Simulation summary

1. SrZr4N6 in Cmcm: the study of doping limits (r2SCAN, against HSE06's band edges) p-type doping limit above the valence-band top 1.27 eV, n-type doping limit below the conduction-band bottom -1.29 eV
2. Tb(SH)3 in P6_3/m: the study of doping limits (r2SCAN, against HSE06's band edges) p-type doping limit above the valence-band top 0.25 eV
3. La3Cu3As4 in I-43d: the study of doping limits (r2SCAN, against HSE06's band edges) p-type doping limit above the valence-band top -0.56 eV, n-type doping limit below the conduction-band bottom 0.98 eV
4. TbCuSeS in P2_1/c: the study of doping limits (r2SCAN, against HSE06's band edges) p-type doping limit above the valence-band top -0.38 eV, n-type doping limit below the conduction-band bottom 0.79 eV
5. PbZr3O8 in I-42m: the study of doping limits (r2SCAN, against HSE06's band edges) p-type doping limit above the valence-band top 1.49 eV, n-type doping limit below the conduction-band bottom 0.83 eV
6. gallium antimonate in I4_1md: the study of doping limits (r2SCAN, against HSE06's band edges) p-type doping limit above the valence-band top 1.69 eV, n-type doping limit below the conduction-band bottom -0.72 eV
7. Pb4HfTi3O12 in I4mm: the study of doping limits (r2SCAN, against HSE06's band edges) p-type doping limit above the valence-band top 0.59 eV, n-type doping limit below the conduction-band bottom 0.89 eV
8. ordered Mg0.25Zn0.75O in Pmn2_1: the study of doping limits (r2SCAN+rVV10, against HSE06's band edges) p-type doping limit above the valence-band top 0.07 eV, n-type doping limit below the conduction-band bottom -1.43 eV
9. Ca3CdO4 in Pm-3m: the study of doping limits (r2SCAN, against HSE06's band edges) p-type doping limit above the valence-band top -0.22 eV, n-type doping limit below the conduction-band bottom -0.24 eV
10. BeIn2O4 in Pnma: the study of doping limits (r2SCAN, against HSE06's band edges) p-type doping limit above the valence-band top 0.84 eV, n-type doping limit below the conduction-band bottom -0.92 eV
11. Os2TiGe in Fm-3m: the study of doping limits (r2SCAN, against HSE06's band edges) p-type doping limit above the valence-band top -1.23 eV, n-type doping limit below the conduction-band bottom 0.65 eV
12. Tl2Sr4O7 in Cmcm: the study of doping limits (r2SCAN, against HSE06's band edges) p-type doping limit above the valence-band top 2.03 eV, n-type doping limit below the conduction-band bottom 0.27 eV, lower doping limit 0.27 eV